r²SCAN gives cubic Al16Ni7Zr6 (space group #225) a bulk modulus of 141 GPa. HSE06 predicts that rhombohedral Bi4IrRh3S4 (space group #146) has a theoretical least direct gap of 1.37 eV and a theoretical band gap with spin-orbit coupling of 0.62 eV. r²SCAN predicts that hexagonal P3YZn3 (space group #194) has a formation energy of -0.7 eV/atom. HSE06 gives paramontroseite VO2 (space group Pnma) a largest atomic moment of 0.78 μB, a magnetisation of 0.36 T and a lead of parallel spins over the best other order of 4 meV per magnetic atom. PBEsol predicts that rhombohedral IrRh36Sn23 (space group #146) has a density of 10.49 g/cm³, an energy above competing phases of 150 meV/atom and a states at Fermi level of 0.51 per eV per atom. r²SCAN predicts that a (11-21)-oriented surface of hexagonal AlHfPt (space group #189) has an adsorption energy of whole CH4 in r2SCAN of -0.25 eV. the study of adsorption in HSE06 (starting from r2SCAN's structures) predicts that a (210)-oriented surface of orthorhombic GeTa2 (space group #62) has an adsorption energy of O by HSE06 of -2.389 eV. r²SCAN gives La18Mn8AuSb36 (space group C2) (remark: the magnetic order is undecided) a largest atomic moment of 4.08 μB, a magnetisation of 0.22 T, a size of the spin polarisation at Fermi level of 53 % and a lead of parallel spins over the best other order of 2 meV per magnetic atom. r²SCAN gives trigonal LaO6SbSn (space group #149) a net magnetic moment of 0.0 μB/atom. r²SCAN predicts that a (001)-oriented surface of tetragonal Al2AsCuSe2 (space group #119) (remark: may be polar) has a surface energy of 1.2 J/m2. r²SCAN gives orthorhombic AsPd4Sn (space group #62) a density of 10.55 g/cm³, an energy above competing phases of 19 meV/atom, a cohesive energy of 4.21 eV/atom and a states at Fermi level of 0.29 per eV per atom. PBEsol predicts that cubic GaIrTi6 (space group #200) has a density of 7.39 g/cm³, an energy above competing phases of 13 meV/atom and a states at Fermi level of 1.56 per eV per atom. r2SCAN+rVV10, without spin-orbit coupling, averaged at 300 K, over all directions predicts that Ga3SiCN3 (space group Pm) has a mean hole mass of 0.85 mₑ. HSE06 gives tetragonal CeN6Nb2Sr2 (space group #139) a volume of 15 Å³/atom. r²SCAN gives hexagonal HoInPd (space group #189) a formation energy of -0.9 eV/atom. r²SCAN gives orthorhombic CsCuS4Y2 (space group #63) a bulk modulus of 58 GPa.